Crystal	Symmetry	Case	Method	Remark	Frequency of resonant phonon scattering [THz]
3C-silicon carbide	F-43m	substitutional Er on the Si site, charge state -1	r2SCAN + T-matrix	not checked against measurements; the defect's scattering is probably a little low; a weak resonance can come from the cell's size	3.3